First-principles data

Crystal	Space group	Case	Method	Result	experiment
AlLi	Pm-3m	-	r2SCAN	magnetization M 0.00 μB per atom	-
chalcopyrite CuTlSe2	-	-	r2SCAN+rVV10	theoretical density 7.00 g/cm³; E_compound − E_competing phases 10 meV per atom; crystal binding energy relative to isolated atoms 3.25 eV atom⁻¹; N(EF) 0.02 per eV per atom	density = 7.11 g/cm³ (chalcopyrite, low-temperature form)
NiSnCl6	P-31c	-	r2SCAN+rVV10	r2SCAN BTE mean free path Λ50 at 50% thermal conductivity accumulation at room temperature 28.0 nm; four-phonon contribution to the total scattering rate of heat-carrying phonons at room temperature (BTE, r2SCAN) 7.9 %	-
TiHf2O6	P42/mnm	-	r2SCAN+rVV10	maximum M2 (longitudinal acoustic mode) 1.06 10⁻¹⁵ s³/kg; largest Brillouin scattering figure of merit n⁷p²/ρv 88.4 10⁻⁹ m² s/kg; pressure derivative of the average refractive index (dn/dP) -0.27 10⁻³ per GPa; largest stress-optical coefficient 12.68 per TPa	-
AgMg2InTe4	I-42m	-	r2SCAN+rVV10	shear modulus 13 GPa; Young's modulus E 35 GPa	-
AuPd3Mg2	Pmmm	no spin	r2SCAN	ΔEf -0.56 eV atom⁻¹	-
Fe3Ta2Ge	R-3m	(10-11) facet	r2SCAN	γ_surf 2.56 J/m²	-
Ti3MgLa2Ca2O12	P1	-	DD-r2SCANH with spin-orbit coupling	DD-r²SCANH Eg(min. direct) − Eg(fundamental) 0.00 eV	-
BeNaAs	P63/mmc	temperature: 900, bands: hse06, carriers: holes, doping: 19	phonons at Γ and the response to a field (r2SCAN+rVV10)	static permittivity entered in the AMSET transport calculation 10.8; effective polar optical phonon energy ħω_po 29 meV	-
Nd3UO6Cl3	P63/m	-	the Bethe-Salpeter equation for an X-ray absorption spectrum (on r2SCAN's bands)	Bethe–Salpeter O 1s photoabsorption cross section at the lowest-energy peak 1.70 Mb	-
Sc2Ni	Fd-3m	-	r2SCAN+rVV10	average interband ε2 from 800 to 2500 nm 36.2; mean absorption cross section per unit volume of a small sphere in water at wavelengths from 700 to 1350 nm 5.4 μm² per μm³; mean absorption cross section per unit volume of a small sphere in water at wavelengths from 400 to 700 nm 13.9 μm² per μm³	-
NiMn2V3(PO4)6	R3	-	r2SCAN+U	magnetization M 0.08 μB per atom	-
Ta2TiC2	C2/c	-	r2SCAN	shear modulus 105 GPa; Young's modulus E 275 GPa	-
PdPt2Si	C2/m	-	r2SCAN	cell volume per atom 14.7 Å3/atom	-
CeS2Br2	C2/m	-	r2SCAN+rVV10	cell volume per atom 29.9 Å3/atom	-
SnCdLi2S4	Pmn21	-	an optimally tuned hybrid with spin-orbit coupling	calculated band-gap energy 3.79 eV	optical gap = 3.26 eV (diffuse-reflectance spectroscopy)
ScSe5	Cmcm	(021) surface	r2SCAN+D4	γ_surf 0.30 J/m²	-
CrHg3O6	P-1	-	r2SCAN+rVV10	magnetization M 0.00 μB per atom	-
Zr9W4Fe	P63/mmc	-	r2SCAN	bulk modulus 130 GPa	-
Mg6SiO8	Fm-3m	-	r2SCAN	optical permittivity ε_opt 2.87; min ω_opt(Γ) 221 cm-1; highest zone-centre vibrational frequency including the LO shift 806 cm-1; average frequency of the IR-active modes 426 cm-1	-
Ir2NdP2	P4/nmm	-	r2SCAN	cell volume per atom 16.6 Å3/atom	-
SbSiTe3	R-3	-	Meep, on r2SCAN with the gap of HSE06	metalens zone efficiency at 365 nm 16.4 %	-
Sn4RhNi	P4/mmm	-	G0W0 from r2SCAN	hot-electron lifetime at 2 eV (G0W0) 10.0 fs; λ_IMFP of electrons at an energy of 2 eV (G0W0) 8.8 nm; λ_IMFP of electrons at an energy of 5 eV (G0W0) 3.1 nm; G0W0 hole lifetime at 2 eV 9.8 fs; hole λ_inel (2 eV, G₀W₀) 2.0 nm	-
Nb2SrKO6F	Immm	-	Boltzmann equation in the hybrid HSE06	off-diagonal share of the lattice thermal conductivity at room temperature in an HSE06 BTE calculation 21.85 %; lattice thermal conductivity anisotropy ratio κ_max/κ_min at room temperature (BTE, HSE06) 3.55; min. principal κL (300 K, BTE, HSE06) 1.11 W/m-K; mean relative phonon linewidth at room temperature (BTE, HSE06) 4.54 %; Tr(κph)/3 at room temperature at the HSE06 level 2.84 W/m-K	-